Calculated properties

crystal; symmetry; method; result
cubic Ti6ZnSn; Pm-3; r2SCAN; "C11 202 GPa; C12 67.8 GPa; C44 58.5 GPa"
cubic ZrTaZn4; F-43m; r2SCAN; largest sphere-integrated spin magnetic moment 0.66 Bohr magnetons
orthorhombic KTl3Br4; Cmmm; r²SCAN shifted to the HSE06 gap + spin-orbit coupling; "RI (long-wavelength limit) 2.09; high-frequency relative permittivity 4.38; 589 nm refractive index 2.22; Δn (long-wavelength limit) 0.006; Δn(589 nm) 0.007; threshold energy for direct absorption of 1 per micrometer 2.65 eV"
monoclinic La6Ru2Au; C2/m; r2SCAN; "shear elastic modulus 16.0 GPa; modulus of elasticity in tension 42.1 GPa; lateral contraction ratio ν 0.32; ρ 8.07 g/cc; incompressibility K 37.6 GPa; universal elastic anisotropy index 0.63"